First-principles data

Calculations on Si–Cl bond scission via acid hydrolysis with H3O⁺(aq) in the post-halogen-etch silicon model cluster Si(SiH3)3–Cl (3 additional explicit water molecules, 1 M etchant, associative mechanism) with DLPNO-CCSD(T)/CBS//B3LYP-D4 plus ωB97M-V/SMD solvation (remark: this method missed its lab check; in ωB97M-V/SMD it lies below a neighboring minimum, so is no barrier from that side; probably too high, as the hydronium must stay beside the bond) yield a Gibbs energy of the first transition state relative to the separated reactants (Si-O forms, 25 °C) of 66.6 kJ/mol.
Calculations on HfCl4 adsorbed on a full inhibitor layer of aniline (bound by aniline → aniline*; 1.8 per nm²) on Pt (111), bare (1.67 nm² supercell) with optB88-vdW//r2SCAN+rVV10 (remark: not checked against measurements; it binds more strongly between the inhibitors) yield a molecular adsorption energy (negative if bound) of -1.30 eV.
With r2SCAN, we obtain for one F atom replacing one O atom in amorphous In-Ga-Zn oxide (In:Ga:Zn atomic ratio 1:2:1) (O site originally coordinated by Ga (1.84 Å), Zn (1.92 Å) and In (2.10 Å)) (remark: a learned potential made the glass; not checked against measurements; one site in one model; in a larger cell the conduction band may take its electrons) a transition level below conduction band (+1/-1) of -0.67 eV.
Calculations on the splitting of a free InF2 molecule into neutral InF and F fragments with B2GP-PLYP-D3(BJ)//ωB97X-D3(BJ) (remark: not checked against measurements) yield a bond dissociation energy at 0 K of 2.46 eV.